Simulation summary

At the r2SCAN+rVV10 shifted to the HSE06 gap level, LiRb₂AsS₄ in Fddd shows a refractive index along the a axis at 589 nm of 2.02, a refractive index nb at 589 nm of 2.03 and a n (E ∥ c, λ = 589 nm) of 2.00. At the r2SCAN shifted to the HSE06 gap level, TlCs₃Te₂O₈ in P3̄m1 shows an index of refraction at 589 nm for light polarized perpendicular to the c-axis of 1.83 and a n (E ∥ c, λ = 589 nm) of 1.87. At the r2SCAN+U shifted to the HSE06 gap level, nickel(II) pyrovanadate (Ni₂V₂O₇) in C2/m shows a refractive index at 589 nm in a direction 27° from the a axis of 2.33, a refractive index nb at 589 nm of 2.43 and a refractive index at 589 nm at 15° to the c axis of 2.43. At the r2SCAN shifted to the HSE06 gap level, Rb3Y3PuO8 in R-3m shows an index of refraction at 589 nm for light polarized perpendicular to the c-axis of 1.82 and a n (E ∥ c, λ = 589 nm) of 1.71. At the r2SCAN shifted to the HSE06 gap level, ordered Cd₀.₅Zn₀.₅O in R3m shows an index of refraction at 589 nm for light polarized perpendicular to the c-axis of 2.17 and a n (E ∥ c, λ = 589 nm) of 2.33. At the r2SCAN+rVV10 shifted to the HSE06 gap level, Zn2TcBr8 in C2/m shows a refractive index nb at 589 nm of 2.44, a refractive index at 589 nm in a direction 14° from the a axis of 2.59 and a refractive index at 589 nm at 14° to the c axis of 2.75. At the r2SCAN shifted to the HSE06 gap level, NbKSe₂ in P6₃/mmc shows an index of refraction at 589 nm for light polarized perpendicular to the c-axis of 4.29 and a n (E ∥ c, λ = 589 nm) of 2.62. According to r2SCAN+rVV10 shifted to the HSE06 gap, Na4LaNp3Se8 in R-3m has an index of refraction at 589 nm for light polarized perpendicular to the c-axis of 3.24 and a n (E ∥ c, λ = 589 nm) of 2.44. At the r2SCAN+rVV10 shifted to the HSE06 gap level, PdHg₂Tl₂Cl₈ in C2/m shows a refractive index at 589 nm at 15° to the c axis of 1.99, a refractive index nb at 589 nm of 2.04 and a refractive index at 589 nm in a direction 34° from the a axis of 2.23. At the r2SCAN shifted to the HSE06 gap level, NpMgNa₂Se₄ in P2/m shows a refractive index at 589 nm at 35° to the c axis of 2.45, a refractive index nb at 589 nm of 2.70 and a refractive index at 589 nm in a direction 16° from the a axis of 2.74. At the r2SCAN+rVV10 shifted to the HSE06 gap level, C₁₁H₆Li₂N₆O in Ima2 shows a refractive index along the a axis at 589 nm of 1.76, a refractive index nb at 589 nm of 1.70 and a n (E ∥ c, λ = 589 nm) of 1.56. According to r2SCAN+rVV10 shifted to the HSE06 gap, Li2NpSbTe4 in P2/m has a refractive index along a* (λ = 589 nm) of 3.96, a refractive index nb at 589 nm of 4.30 and a n (E ∥ c, λ = 589 nm) of 4.40.